First-principles data

DFT (r2SCAN) run on V3Zn2 (I4/mmm), (101) surface, ending in Zn over V finished: surface energy = 2.27 J/m^2
DFT (r2SCAN) run on iridium ditelluride (IrTe2) (#12), (100) surface, Te termination above Ir finished: surface energy = 0.59 J/m^2
DFT (r2SCAN) run on Sr2B2O5 (P21/c), (001) surface, ending in O over O and B finished: surface energy = 0.51 J/m^2
DFT (r2SCAN) run on YbPd2Ge2(101) (#139), a half layer of Yb termination above Pd finished: surface energy = 1.17 J/m^2
DFT (r2SCAN) run on hafnium indium carbide MAX phase(10-10) (#194), In (out of Hf2In) termination above 2 Hf (out of Hf2In) and 2 C finished: surface energy = 1.92 J/m^2
r2SCAN+U run on Mn(PO4)F (P-1), (100) surface, ending in half a plane of Mn over F finished: surface energy = 0.82 J/m^2
DFT (r2SCAN) run on Ca2LuRuO6(010) (#14), O termination above O and Ca finished: surface energy = 1.43 J/m^2
DFT (r2SCAN) run on Ba3Rh(CN)3(11-20) (#176), N (out of BaN) termination above Ba, CN, Ba (out of BaN) and BaCN finished: surface energy = 0.53 J/m^2